Calculated properties

compound; symmetry; system; theory; remark; change in rigid work of separation per Hf atom relative to the pure crystal [eV]; maximum traction under rigid separation (estimated at the r2SCAN peak-traction opening) [GPa]; relative change in maximum cleavage stress with respect to the pristine crystal, estimated at the separation where the r²SCAN traction peaks [%]
Cu; #225; (111) cleavage through a layer of substitutional Hf on Cu sites, Γ_Hf = 4.52 nm⁻² (1 per 4 primitive 2D cells), cell charge q = 0, cleaved between atomic planes spaced by 2.06 Å; r2SCAN+rVV10 on r2SCAN geometries; not checked against measurements; -0.27; 22.6; -6.1